Computed values

[RPBE on r2SCAN geometries] IrAl (Pm-3m), Si diffusing by the vacancy mechanism, substitutional on the Ir site, paired with V_Ir (remark: not checked against measurements): binding energy of the solute–vacancy pair (positive values mean binding) = 0.06 eV
[HISS] H-decorated V_N near the interface of h-BN on 1L WSe2, 1.9 Å into the h-BN from interface 1 (remark: one site in one model; includes a wider rearrangement of the stack; its depth differs with its charge; not checked against measurements): binding energy Eb referenced to an isolated H atom, positive for a bound state, with the defect charge unchanged at +1 = 1.67 eV, binding energy Eb referenced to an isolated H atom, positive for a bound state, with the defect charge unchanged at 0 = 4.07 eV, passivation energy relative to a free H atom (positive for binding), EF at the valence-band edge of monolayer WSe2 = 2.16 eV, Eb relative to an isolated H atom (positive if bound), EF at midgap of monolayer WSe2 = 3.06 eV, binding energy (positive if bound) relative to a free H atom, Fermi level at the CBM of monolayer WSe2 = 3.97 eV
[PBE0-D3(BJ) on r2SCAN+rVV10 geometries] LaAlO3 in non-crystalline form, one He atom, at one cell's bottleneck, in a ring of 2 Al, 2 La and 4 O atoms, centred 1.2 Å from the nearest atom of the undisturbed glass, closest contact He to O 2.18 Å (remark: not checked against measurements; a learned potential made the glass; bonds of the glass change): bottleneck energy of the easiest permeation path through the glass, relative to the permeant in vacuum = 1.18 eV, migration barrier from the lowest-energy site to the highest saddle point on the most favorable path through the glass = 0.98 eV
[rev-vdW-DF2] otherwise H-covered Si(110), band of the Si-H stretch of SiH bonded to three Si (4 modes per cell) beside the reacting site before the step GeCl4(g) → GeCl3* + Cl* (at two bonded surface atoms (bare Si and bare Si)), 1.3 nm² cell: mean bond length ⟨r⟩ of the stretching bonds = 1.508 angstrom
[harmonic transition-state theory on rev-vdW-DF2] elementary step CH3CH2OH* → CH3CH2O* + H* on CH2CHCH2-covered Ir(111) with 2.9 preadsorbed CH2CHCH2 per nm², slab area 1.03 × 10⁻¹⁴ cm² per cell (remark: this method missed its lab check on clean surfaces' barriers; any barrier to entering the layer is left out): log10 of the probability of reaction per impinging gas molecule at 300 °C, provided the layer does not block it = -3.7
[r2SCAN] amorphous In-Ga-Zn oxide (In:Ga:Zn = 10:1:1), O atom (bonded to 2 In and 1 Ga; 2.85 Å from the defect) at an O vacancy with one H 3.3 Å away (charge -1; as H on metal; the missing O was bonded to 2 Ga and 1 Zn; the metals nearest to the vacant site are Ga at 1.6 Å, In at 2.0 Å, Ga at 2.2 Å, Zn at 3.3 Å and In at 3.7 Å) (remark: such values missed their lab check; a learned potential made the glass; it may ionize in a larger cell; metals trap two of the electrons, and in HSE06 such forms are almost never as stable as charge +1; includes a lasting rearrangement of the glass): ¹⁷O quadrupole coupling C_Q (eQV_zz/h) = 5.76 MHz, quadrupolar asymmetry parameter ηQ = 0.47
[r2SCAN+rVV10] Mo-doped Rh(111)/bilayer graphene coincidence interface, one solute per 0.81 nm² of interface, 13:16 surface-cell match, rotation angle 13.9°, graphene under -1.6% and -1.6% in-plane strain (remark: the same calculation in r2SCAN missed its lab check; an idealized interface, with no sites tried inside the graphene; the host has moments that may be an artifact): Rice-Wang work-of-separation change ΔW_sep per segregated atom ending up on the exposed graphene (positive if strengthening) = 7.10 eV, change in the ideal work of adhesion per unit area, solute on the graphene fracture surface = 1.41 J m-2
[TASK on r2SCAN geometries] CdTe (F-43m) with Cl replacing 3.12% of the Te atoms (4.5×10²⁰ cm⁻³), periodically repeated neutral impurity, at the pure host's r2SCAN+rVV10 lattice constants, SOC not included (remark: not checked against measurements): doped-to-undoped band velocity ratio at the Fermi surface, corrected for supercell band folding = 0.97, unfolded spectral weight at the Fermi level = 82 %, Cl band character at EF = 2.6 %, host band weight on the substitution site before doping (at the Fermi surface) = 1.5 %
[RPBE//rev-vdW-DF2] the reaction Cu(Me-amd)* → Cu* + Me-amd* on Al-terminated θ-CuAl2(001) precovered with 16.4 H per nm², 1.46 nm² cell, Me-amd: N,N'-dimethylacetamidinate (remark: the saddle has no imaginary mode on a rigid slab; the surface itself rearranges; the layer rearranges into a higher form than its reference, and a lower one may exist; the search may have missed a lower arrangement of the layer; may include a further rebuilding of the surface): saddle-point energy with respect to the gaseous reactant = -2.37 eV
[r2SCAN+rVV10 on rescaled PBEsol geometries] Co (P63/mmc), (20-21) surface plane, miscut from (10-11), no reconstruction, short first interlayer spacing on the terrace, second-lowest-energy step-edge termination (PBEsol), minimum coordination number 6 at Co (remark: not checked against measurements): vacuum work function = 4.5 eV; vs experiment: Co (hcp, P63/mmc): work function = 5 eV
[r2SCAN] amorphous InGaZnO4 cooled from the melt at 3 K/ps, O atom (bonded to 1 In, 1 Ga and 1 Zn; 3.37 Å from the defect) at an O vacancy (charge +2; the missing O was bonded to 2 In and 1 Ga; nearest metals In at 2.0 Å, Ga at 2.1 Å, Ga at 2.5 Å, In at 2.7 Å and Ga at 3.3 Å) (remark: not checked against measurements; a learned potential made the glass; without the cell's charged background, about 0.2 eV higher per unit of positive charge; with the core hole its sign may differ): initial-state contribution to the O 1s binding energy shift from the average over O atoms in the defect-free film = -0.35 eV, initial-state ΔBE(O 1s) vs. the same atom without the defect = -0.06 eV
[r2SCAN + one-dimensional multiphonon theory with HSE06 coupling] baddeleyite-type HfO2, H_i-S_O associate, O sublattice position coordinated by 3 Hf atoms, mean separation 2.08 Å, total spin magnetization 1 μB (charge state 0), 0 μB (charge state -1) (remark: one charge is never the lowest (negative U); depends on where the coupling is taken; such values missed their lab check badly, and real capture can be far faster): direct NMP electron capture cross section, 300 K, charge state 0 = 2e-15 cm²
[r2SCAN] zinc blende GaAs (F-43m), Si_Ga-As_Ga associate, charge state +1: Bader effective charge of an individual As atom at a distance of 1.4 Å from the defect center = -0.77 e, Bader effective charge of an individual As atom at a distance of 2.1 Å from the defect center = 0.21 e, As Bader charge averaged over 2 atoms located 3.1 Å from the center of the defect = -0.75 e, As Bader charge averaged over 2 atoms located 3.3 Å from the center of the defect = -0.53 e, Ga Bader charge averaged over 2 atoms located 3.5 Å from the center of the defect = 0.67 e, Bader effective charge of an individual As atom at a distance of 4.3 Å from the defect center = -0.76 e
[rev-vdW-DF2//r2SCAN+rVV10] S/W(110) with 7.1 S atoms nm⁻² adsorbed on the originally clean surface, removal of one surface atom as W(g), periodic surface cell, 0.85 nm² in area (remark: not checked against measurements; an upper bound): ΔE_removal at the most favorable site found, with any ligands drawn from the surface = 9.49 eV
[PBEsol on HSE06 geometries] zinc blende GaP (F-43m), H_i-Te_P associate, charge +1, spin 1/2, about Cs symmetry, nucleus: Te with 4 Ga at 2.62 to 2.66 Å and 1 H at 2.64 Å, part of the defect, 5.98 Å from the atom with the most spin (remark: this charge is never the stable one; the isotropic part lacks core polarization; in a test radical the isotropic part was over 25% off the all-electron value): Fermi contact hyperfine coupling of ¹²⁵Te = 5.01 MHz, anisotropic ¹²⁵Te hyperfine constant b (A∥ = a + 2b) = -6.11 MHz
[r2SCAN molecular dynamics] ordered In0.5Ga0.5As, primary knock-on gallium atom, CuAu-ordered zinc blende, PKA bonded to 4 As, 144-atom supercell, 0 K, recoil ≈3° off [001], 55° from the nearest bond direction, impact parameter 1.9 Å to the As atom 4.6 Å ahead, single trajectory at E_PKA = 14.3 eV: kinetic energy of the primary knock-on atom at 652.35 fs = 0.03 eV
[r2SCAN] Zn (P63/mmc), (11-20) surface plane, Zn atom 0.16 Å beneath the outermost atom of a slab with a stepped cut, thickness 15.7 Å, in-plane cell 4.52 Å × 9.84 Å (remark: may depend on the slab's thickness): partial charge from Bader analysis = 0.04 e, minimum Zn-Zn distance = 2.552 angstrom
[rev-vdW-DF2//r2SCAN+rVV10] bare RuO2(110), etch step CCl4(g) → CCl3 (on 1 Ru) + Cl (on 1 Ru), where the CCl3 is held only through its Cl, with no bond from its C to the surface (CCl4 breaking its C-Cl bond), 1.18 nm² cell (remark: not checked against measurements; a far lower form of the product probably exists; its electronic state is in doubt; r2SCAN+rVV10's magnetism here may be an artefact): energy change from the separated reactants to the product = -0.76 eV
[LDA on r2SCAN+rVV10 geometries] wurtzite-type Al0.67Sc0.33N(0001) capacitor with Ti-terminated TiN(111) electrodes at zero bias, 8 cation planes thick, ordered alloy with zigzag chains of the rarer cation, rock-salt TiN strained to fit the film, single domain, with Y in place of all the outermost cations at its top interface (remark: not checked against measurements; the electrode is strained by up to 5.6%; an interface reacted; carriers spilled into the film in r2SCAN+rVV10, so barriers and fields reflect a pinned band edge, not the interface; such voltages were far off in lab checks, mostly with the wrong sign): built-in voltage Vbi (top minus bottom electron barrier, D = 0) = -0.97 V
[rev-vdW-DF2] RhCl(CO)2 on Al-precovered Rh(211) (5.6 Al/nm²), slab area 1.07 × 10⁻¹⁴ cm² per cell (remark: a ligand is bound by another atom than usual; an adsorbed state may be short-lived; it may split as it lands): rhodium–oxygen bond length in the adsorbate = 2.37 angstrom, rhodium–chlorine bond length in the adsorbate = 2.65 angstrom
[r2SCAN ΔSCF on r2SCAN+rVV10 geometries] Si0.5Ge0.5(100) with OH and H coadsorbed at the Si and Ge sites, respectively, of every dimer, on alternate sides of the row, Cl atom (bonded to Hf; one of 4 alike) of intact adsorbed HfCl4, adsorbate coverage of 0.82 per nm² (remark: its lab check passed, but had no case like this; one random arrangement of the alloy): Cl 2p3/2 BE (vs. E_vac of the adsorbate-free surface, one-point calibration to experiment) = 204.09 eV
[HSE06 ΔSCF on r2SCAN geometries] amorphous oxide of In and Ga in the atomic ratio 2:1, O atom (neighbours Ga at 1.84 Å (which has 5 O), In at 2.09 Å (4 O), In at 2.17 Å (5 O); 2.44 Å from the defect) at an O vacancy holding two H (charge 0; as two H on metals; the missing O was bonded to 2 In and 1 Ga; nearest metals Ga at 1.9 Å, In at 2.0 Å, In at 2.1 Å, In at 3.4 Å and In at 3.8 Å) (remark: not checked against measurements; a learned potential made the glass; the structure isn't a minimum in HSE06; includes a lasting rearrangement of the glass): O 1s core-level binding energy shift relative to the O average in the defect-free film = -0.19 eV
[LAK on r2SCAN geometries] amorphous oxide of In and Zn in the atomic ratio 2:1, O atom (bonded to 4 In at 2.11 to 2.28 Å) (the lower in coupling of 2 such), melt-quench model no. 4, without defects (remark: such values missed their lab check; a learned potential made the glass): ¹⁷O quadrupole coupling C_Q (eQV_zz/h) = 1.68 MHz
[ωB97M-V//ωB97X-D3(BJ)] gas-phase reactant complex of MoO2I2 + CH3CH(CH3)OH -> MoO2(CH3CH(CH3)O)I + HI (protolysis), S = 0 (remark: not checked against measurements): relative enthalpy at 298 K (vs. separated reactants) = -53.0 kJ/mol
[ωB97M-V//ωB97X-D3(BJ)] gas-phase ion-pair formation e⁻ + MnCp(CO)2(N2) → MnCp(CO)2⁻ + N2⁺ + e⁻ (remark: not checked against measurements; the double hybrid and the other functionals disagree): thermochemical threshold at 0 K = 15.54 eV
[HSE06 on r2SCAN geometries] amorphous oxide of In and Ga in the atomic ratio 1:2, In atom (bonded to 6 O; 3.93 Å from the defect) at an O vacancy (charge 0; the missing O was bonded to 2 In and 1 Ga; nearest metals In at 1.6 Å, Ga at 1.8 Å, In at 2.7 Å, Ga at 3.0 Å and Ga at 3.3 Å) (remark: such values missed their lab check, which had only other elements; a learned potential made the glass): nuclear quadrupole interaction constant C_Q(¹¹⁵In) = -186 MHz
[r2SCAN+rVV10//rev-vdW-DF2] H-transfer step from adsorbed CH3CHI to the Cu(111) surface, CH3CHI* → CH2CHI* + H* (remark: not checked against measurements): ΔE_rxn (species adsorbed separately) = 0.70 eV
[HSE06-D3//r2SCAN+rVV10] O2 adsorbed on H-terminated Ge(111), with one H on each top Ge atom, coverage 0.80 per nm², reacted: O2H (with H from the surface, on Ge) (remark: not checked against measurements; other products may be lower): E_ads for reactive adsorption from the gas phase (negative if exothermic) = -1.52 eV
[r2SCAN+rVV10] perovskite CaTiO3 with 1 Zn for Ti and 2 La for Ca in 8 formula units, lowest arrangement found, stress-free, space group P1 (remark: not checked against measurements): average bond length dav of Zn = 2.058 angstrom, minimum Zn bond distance d_min = 2.030 angstrom, CN_eff(Zn) = 6, maximum displacement of zinc atoms from their ideal sites = 0.07 angstrom, maximum displacement of oxygen atoms from their ideal sites = 0.49 angstrom
[ωB97M-V/SMD//B3LYP-D4] second intermediate in the aqueous oxidation of the Si-P bond of Si(OH)3-PH2 (a cluster model of phosphorus-doped silicon) by peracetic acid, 3 further explicit waters, etchant at 1 mol/L, multistep oxidation; at this point: adduct after the oxidant has split: Wiberg bond index (WBI) for the Si-P bond to the departing group = 0.69, net atomic charge of the silicon centre from intrinsic atomic orbitals = 1.65 e, charge of the departing P atom in the intrinsic atomic orbital basis = 0.90 e
[r2SCAN] Ge-doped AlN (P63mc, 1.39% of Al sites substituted, 6.7×10²⁰ cm⁻³), periodic dopants in the neutral charge state, lattice vectors of the r2SCAN-relaxed undoped host (remark: not checked against measurements): average linear lattice expansion if the cell were free to relax = 0.139 %, relative change in lattice parameter c on relaxing the cell = 0.267 %, relative linear expansion perpendicular to c expected on cell optimization = 0.076 %, solute lattice expansion coefficient (linear strain per solute number density) = 2.09 Å^3, calculated lattice-strain contribution to the doping-induced band gap change = -0.028 eV
[PBEsol on r2SCAN+rVV10 geometries] orthorhombic (Pca2_1) Hf0.5Zr0.5O2(001) ferroelectric capacitor with Mo(110) electrodes at zero bias, 8 cation planes thick, ordered alloy, bcc Mo strained to fit the film, abrupt single-domain model, polarization counted from cubic fluorite, with Zr in place of all the outermost cations at its top interface (remark: not checked against measurements; such voltages were far off in lab checks, mostly with the wrong sign): built-in voltage Vbi (top minus bottom electron barrier, D = 0) = 0.39 V